Within r²SCAN+rVV10, the reaction Sn-O + HF → Sn-F + H-O of one molecule with one Sn-O bond in ZnSnO3 in non-crystalline form (pre-reaction complex at one 2.05 Å bond chosen for its low TS energy, attacked Sn coordinated by 6 O, leaving O by 3 Sn at 109° and 144° to that bond) (remark: a learned potential made the glass) is found to have a separation between the Sn under attack and the departing O of 2.04 Å, a Sn–F distance (attacked atom to the molecule's F) of 2.86 Å, a d(F_molecule–H_transferred) of 1.01 Å and an O(leaving)–H(transferred) distance of 3.36 Å.